Calculated properties

- GaIn9Pb2 (space group P4/mmm), +1% equibiaxial strain in (010): DFT-r2SCAN unit-cell edge length c 12.59 angstrom, density ρ 7.767 g/cm³, average nearest-neighbor distance 3.243 angstrom